DFT results

| compound | space group | case | functional | remark | result |
|---|---|---|---|---|---|
| ordered Sr0.5Ca0.5CAs2 | Pmmm | La at the Sr position (La_Sr), substitution level 1/4 | revPBE | doubtful: it includes the strain energy of another functional's geometry | ΔE_sub 0.14 eV |
| GeBi4Te7 | P-3m1 | neutral Te interstitial, 36-atom cell, from the pure elements | LDA | doubtful: it includes the strain energy of another functional's geometry | formation enthalpy 0.56 eV |